Simulation summary

Calculations on Al substituting for Sn (site 2 of 3) in La2IrSn8 (space group Cmmm) (1 in 24) with BEEF-vdW yield a density of states within about 0.4 eV of the Fermi level of 0.434 states/eV per atom.

Calculations on V_{Fe}^0 in thallium iron sulfide TlFeS2 (space group C2/m) (32 atoms per supercell) with r²SCAN yield a spin polarisation near the Fermi level of 87.57 %, a net spin moment of the cell of 20 μB and a largest spin moment on one atom of 2.925 μB.

With PBEsol+D3(BJ), we obtain for the (0 1 0) facet of Cd4HgS4Se (space group Imm2) (d_slab = 4.2 Å) an ionization energy of 5.57 eV.

Calculations on In_{Zn} (14-fold site) in iridium zinc silicide Ir4Zn3Si (space group I4/mmm) (substituted fraction x = 1/12) with GGA-PBEsol yield a density of states within about 0.4 eV of the Fermi level of 0.277 states/eV per atom.

With HSE, we obtain for In substituting for Ga in Ga2Se2Te (space group I41md) (1 in 12) a substitution energy of 0.14 eV.

Calculations on the Fe-Co-Ni compound Fe4CoNi2 (space group Fmm2) with r²SCAN yield a lattice constant a of 2.890 Å, a lattice constant b of 3.964 Å, a lattice constant c of 27.59 Å, a density of 8.400 g/cm³, a mean distance to the nearest neighbour of 2.428 Å and a mean distance from Fe to its 8 nearest neighbours of 2.456 Å.

With HSE, we obtain for the (0 1 0) facet of lanthanum arsenide LaAs2 (space group P21/c) (d_slab = 10.2 Å) (remark: doubtful) a work function of 3.25 eV.

With r²SCAN, we obtain for Ti2W7 (space group P-3m1) a density of states within about 0.4 eV of the Fermi level of 0.682 states/eV per atom.

With r²SCAN, we obtain for the cesium sodium zinc sulfide CsNaZnS2 (space group C2/c) a volume of 26.2 Å³ per atom.

Calculations on S_{P} in tungsten phosphide W3P (space group C2) (substituted fraction x = 1/8) with r2SCAN+SOC yield a density of states within about 0.4 eV of the Fermi level of 0.580 states/eV per atom.

Calculations on Zr_{Nb} in 2H-NbSe2 (space group P63/mmc) (substituted fraction x = 1/8) with N12 (remark: doubtful: the cells may differ in a second way, such as a distortion that only some of them made, so their differences needn't come from the stated change) yield a density of states within about 0.4 eV of the Fermi level of 0.676 states/eV per atom.

With r²SCAN, we obtain for the (1 0 0) facet of perovskite O3RuY (d_slab = 11.6 Å) a largest spin moment on one atom of 0.675 μB, a density of states within about 0.2 eV of the Fermi level of 0.185 states/eV per atom and a spin polarisation near the Fermi level of -99.22 %.

Calculations on Cd4S3Se (space group Pmn21) with HSE yield a volume of 26.3 Å³ per atom.

With MACE-MPA-0 (machine-learned potential), we obtain for GeHfSiTi (space group P21/m) a lowest optical phonon at the zone centre (negative if imaginary) of 102.7 cm⁻¹.

Calculations on the Fe-Pt-Ni compound FePt2Ni (space group I-4m2) with PET-OMat-S (machine-learned potential) yield a bulk modulus of 204 GPa.

Calculations on the magnesium cadmium zinc telluride MgCdZn2Te4 (space group I-4) with DSH yield a calculated widest gap near the Fermi level of 2.718 eV and a calculated gap between filled and empty levels of 2.718 eV.

With r²SCAN, we obtain for Co_{Al}^0 (next to 6 Al, 3 Co and 3 Cu) in Ir-Co-Cu-Al compound IrCoCu2Al6 (space group P3m1) (40 atoms per supercell) a mean outward shift of the defect site's first shell of neighbours of -0.029 Å and a largest shift of a host atom of 0.057 Å.

With r²SCAN, we obtain for B18SbY8 (space group C2/m) (dopants close together) a density of states within about 0.4 eV of the Fermi level of 0.242 states/eV per atom.

With DFT-LDA, we obtain for the (001) surface of AgCu (space group Cmmm) (4.1 Å film) a work function of 4.45 eV.

Calculations on cubic Laves phase Cr2Ta with r²SCAN yield a density of states within about 0.4 eV of the Fermi level of 0.943 states/eV per atom.

Calculations on TiNiAg (space group I4mm) with r²SCAN yield a lattice constant a of 3.169 Å, a lattice constant c of 8.654 Å, a density of 8.193 g/cm³, a mean distance to the nearest neighbour of 2.568 Å and a shortest distance between two atoms of 2.509 Å.

Calculations on the iron silicide Fe2Si (space group P-3m1) with HISS yield a density of states within about 0.4 eV of the Fermi level of 0.300 states/eV per atom, a spin polarisation near the Fermi level of -29.93 % and a largest spin moment on one atom of 3.063 μB.

Calculations on a 2D sheet of rhodium gallium selenide RhGaSe3 (space group P21/m) (thickness of 3 layers) with HSE06+D3 yield a calculated smallest direct gap of 1.733 eV.

With GGA-PBEsol, we obtain for MgSSe3Ta2 (space group Pmn21) a shear modulus (Hill average) of 50.44 GPa, a Young's modulus (Hill average) of 125.6 GPa, a highest zone-centre vibration of the computed cell of 399.4 cm⁻¹, an energy of mixing from MgTa2S4 and MgTa2Se4 in the Pnnm structure of 7.523 meV/atom, a Poisson's ratio (Hill average) of 0.245 and a longitudinal speed of sound in a polycrystal of 4.333 km/s.